Simulation summary

crystal, space group, system, theory, remark, weak-field ordinary Hall coefficient at 295 K with the magnetic field along the a axis [×10⁻¹⁰ m³/C], ordinary weak-field Hall coefficient at 295 K with the field along the c axis (negative for electron-like carriers) [×10⁻¹⁰ m³/C], "low-field ordinary Hall constant at 295 K, averaged over field directions (positive if hole-like) [×10⁻¹⁰ m³/C]"
hexagonal Ta5Ge3B, P6_3/mcm, cell and coordinates from the r²SCAN meta-GGA, LAK + Boltzmann transport with a constant relaxation time, the same calculation in r2SCAN missed its lab check on Hall coefficients for a constant mean free path; a component's sign depends on the scattering that is assumed, -6.64, -2.61, -5.30